Calculations on the (001) surface of Sr2CoO4 in I4/mmm with r2SCAN meta-GGA yield a specific surface energy of 0.6 J m-2.
Calculations on the (301) surface of GdCrO3 in Pnma with r2SCAN+U (remark: may be polar) yield a specific surface energy of 1.8 J m-2.
Calculations on the (001) surface of GaCrSe3 in Pnma with r2SCAN+rVV10 yield a specific surface energy of 0.4 J m-2.
With r2SCAN meta-GGA, we obtain for a (112) slab of Sn2AlNb5 in I4/mcm a specific surface energy of 2.0 J m-2.
With DFT (PBEsol), we obtain for a (201) slab of CuYSb2 in P4/nmm a specific surface energy of 1.0 J m-2.
Calculations on a (107) slab of Sc2BaO2 in I4/mmm with r2SCAN+rVV10 yield a specific surface energy of 0.8 J m-2.
Calculations on the (011) surface of CaZn2O3 in Immm with r2SCAN meta-GGA yield a specific surface energy of 1.0 J m-2.
Calculations on a (112) slab of Rb4TeO5 in I4 with r2SCAN meta-GGA yield a specific surface energy of 0.4 J m-2.
With r2SCAN+rVV10, we obtain for the (170) surface of TbNiIn2 in Cmcm (no spin) a specific surface energy of 1.4 J m-2.
Calculations on a (100) slab of Hg5Rh2Nd4 in P2/m with r2SCAN meta-GGA yield a specific surface energy of 0.7 J m-2.
With r2SCAN meta-GGA, we obtain for a (100) slab of Ga8Ag3Tb3 in Immm a specific surface energy of 1.1 J m-2.
With r2SCAN meta-GGA, we obtain for a (001) slab of Ru2ThSi2 in I4/mmm a specific surface energy of 1.6 J m-2.